Calculated properties

Task: estimate the MACE-MPA-0 (machine-learned potential) result for tetragonal Pd2NiIn (P4/mmm) (lattice fixed to that of Pd2AuIn).
Answer: elastic constant C44 52.73 GPa, Poisson's ratio (Hill average) 0.291, longitudinal speed of sound in a polycrystal 3.671 km/s, transverse speed of sound in a polycrystal 1.992 km/s and elastic Debye temperature 256.6 K